compound & space group & system & experiment & method & remark & theoretical bandgap energy [eV] \\
\hline
As4Se3SBr4 & Cm & - & - & BEEF-vdW & - & 1.26 \\
W$_4$Mo & I4/m & (100) surface plane, 3.5 Å thin film & - & HSE06 hybrid DFT & - & 0.00 \\
PbSnS$_2$ & C2/m & (010) surface plane, 4.1 Å thin film & bulk PbSnS2 (Pnma): optical gap = 1.05 eV & HSE06 hybrid DFT & - & 2.16 \\
YVN2 & P63/mmc & (11-20) surface, 6.1 Å film & - & optPBE-vdW & - & 0.00 \\
CaGe$_2$P$_2$ & R$\bar{3}$m & isolated sheet, 1-layer & - & TM & - & 0.92 \\
HfCoSi & Pnma & (010) surface plane, 3.8 Å thin film & - & HSE06 hybrid DFT & - & 0.00 \\
Pd$_2$Au$_2$AgCu$_2$ & C2/m & (001) surface plane, 11.8 Å thin film & - & HSE06 hybrid DFT & - & 0.00 \\
Ag$_4$Zn & C2/m & (110) surface plane, 10.2 Å thin film & - & HSE06 hybrid DFT & - & 0.00 \\
BaPdS$_2$ & - & (110) thin film, ca. 11 Å thick, outermost barium exchanged for calcium & - & r2SCAN meta-GGA & - & 0.59 \\
Ga$_5$As$_2$Sb$_3$ & I$\bar{4}$m2 & (100) surface plane, 6.3 Å thin film & - & r2SCAN meta-GGA & - & 0.17 \\
AuSn$_3$Sb & P2$_1$/c & (100) surface plane, 9.6 Å thin film & - & r2SCAN meta-GGA & - & 0.00 \\
La$_2$Ni$_2$GeSi & P$\bar{6}$m2 & (11$\bar{2}$0) surface plane, 6.1 Å thin film & - & BEEF-vdW & - & 0.00 \\
Pd8Al2Sb & C2/m & (100) surface, 13.2 Å film & - & HSE06 hybrid DFT & - & 0.00 \\
CrZrCN & R3m & (11$\bar{2}$0) surface plane, 4.7 Å thin film & - & HSE12s & not the ground state & 0.00 \\
MgY$_2$Ga$_2$ & P4/mbm & (100) surface plane, 14.6 Å thin film & - & HSE06 hybrid DFT & - & 0.00 \\
Y$_5$Sn$_3$ & I4/mcm & (100) surface plane, 11.9 Å thin film & - & DFT (PBEsol) & - & 0.00 \\
AgPb$_4$ & Ccce & - & - & DFT-LDA & - & 0.00 \\
LaZr$_8$ & I4/mmm & (001) surface plane, 4.5 Å thin film & - & HSE06 hybrid DFT & - & 0.00 \\
Ga$_2$Al$_3$AsSb$_4$ & Cm & (010) surface plane, 8.6 Å thin film & - & HSE06 hybrid DFT & - & 1.38 \\
Pd$_8$In & I4/mmm & - & - & HISS & - & 0.00 \\
Hf$_2$SiGeO$_8$ & I$\bar{4}$m2 & - & - & HSE06 hybrid DFT & - & 6.97 \\
Rh$_5$Pd & P4/mmm & (101) surface plane, 10.4 Å thin film & - & HSE12s & - & 0.00 \\
La$_2$Ta$_4$SiGe$_3$C$_2$ & I4mm & - & - & r2SCAN meta-GGA & - & 0.00 \\
Ti$_2$ZnO & Cmcm & (110) surface plane, 8.7 Å thin film & - & HSE12s & - & 0.00 \\
hexagonal zirconium monoxide & - & (10$\bar{1}$1) surface plane, 10.4 Å thin film & - & r2SCAN meta-GGA & - & 0.00 \\
Hf$_6$Fe$_5$Ni & Immm & - & - & HSE06 hybrid DFT & - & 0.00 \\
PtCu$_3$ & Pm$\bar{3}$m & (111) surface plane, 8.5 Å thin film & bulk PtCu3 (ordered L1_2, Pm-3m): band gap = 0 eV (metallic, no gap) & AM05 & - & 0.00 \\
LaFe$_2$Si & R$\bar{3}$m & - & - & HSE06 hybrid DFT & - & 0.00 \\
zirconium(IV) nitride & R$\bar{3}$m & (11$\bar{2}$0) surface plane, 8.5 Å thin film & bulk Zr3N4 (cubic (c-Zr3N4), I-43d): band gap = 1.6 eV & HISS & - & 2.18 \\
MgPd$_6$Ga$_8$ & - & (10$\bar{1}$1) thin film, thickness: approx. 12 Å, indexing: ordered cell, substitution: Al for outermost Ga & - & HSE06 hybrid DFT & - & 0.00 \\
ScTiP & P4/nmm & (001) surface plane, 14.1 Å thin film & - & rev-vdW-DF2 & - & 0.00 \\
PdNi$_2$Zn$_3$ & P4/mmm & - & - & rev-vdW-DF2 & - & 0.00 \\